Simulation summary

Task: estimate the r2SCAN+rVV10 with HSE06 band edges result for Fm-3m ZrC(100) on P-3m1 BaMg2Sb2(0001), fit 2 (remark: this method failed a lab check: a barrier's change between two metals on one substrate).
Answer: electron barrier 0.122 eV and hole barrier 1.04 eV

Q: What does r2SCAN with HSE06 band edges give for a film of Zn on InAlP₂(001) (remark: this method failed a lab check: a barrier's change between two contacts on one III–V crystal; this method failed a lab check: a barrier's change between two nitrides or other such compounds on Si or Ge)?
A: The electron barrier is 1.16 eV and the hole barrier is 1.07 eV.

Task: estimate the r2SCAN with HSE06 band edges result for a film of Ta₂Si on Si(001).
Answer: electron barrier 0.319 eV and hole barrier 0.800 eV

Q: What does r2SCAN+rVV10 with HSE06 band edges give for NiTe₂(0001) deposited on YTaO₄(010) (remark: this method failed a lab check: a barrier's change between two metals on one substrate)?
A: The electron barrier is 1.99 eV and the hole barrier is 3.65 eV.

Task: estimate the r2SCAN+rVV10 with HSE06 band edges result for TiSe₂(0001) deposited on ZnGeP₂(101) (remark: this method failed a lab check: a barrier's change between two metals on one substrate).
Answer: electron barrier 1.45 eV and hole barrier 0.419 eV

Task: estimate the r2SCAN with HSE06 band edges result for a film of SrSi on Ge(110).
Answer: electron barrier 0.755 eV and hole barrier -0.103 eV

Task: estimate the r2SCAN+rVV10 with HSE06 band edges result for CoGa(110) deposited on La₂Si₂O₇(011) (remark: this method failed a lab check: a barrier's change between two metals on one substrate).
Answer: electron barrier 4.55 eV and hole barrier 2.40 eV

Task: estimate the r2SCAN+rVV10 with HSE06 band edges result for Nb(110) deposited on Ba₂MgWO₆(110) (remark: this method failed a lab check: a barrier's change between two metals on one substrate).
Answer: electron barrier 0.185 eV and hole barrier 4.10 eV

Q: What does r2SCAN+rVV10 with HSE06 band edges give for Mo₂N(001) deposited on LuNiSb(110) (remark: this method failed a lab check: a barrier's change between two metals on one substrate)?
A: The electron barrier is 0.377 eV and the hole barrier is -0.0333 eV.

Task: estimate the r2SCAN+rVV10 with HSE06 band edges result for the rock salt-type CaO(110)–W(110) interface.
Answer: electron barrier 1.43 eV

Task: estimate the r2SCAN+rVV10 with HSE06 band edges result for Im-3m Mo(100) on I41/amd YPO4(110) (remark: this method failed a lab check: a barrier's change between two metals on one substrate).
Answer: electron barrier 2.65 eV and hole barrier 5.22 eV

Q: What does r2SCAN+rVV10 with HSE06 band edges give for Zr(101̄1) deposited on Al₅C₃N(0001), coincidence cell 2 (remark: this method failed a lab check: a barrier's change between two metals on one substrate)?
A: The electron barrier is 0.819 eV and the hole barrier is 1.48 eV.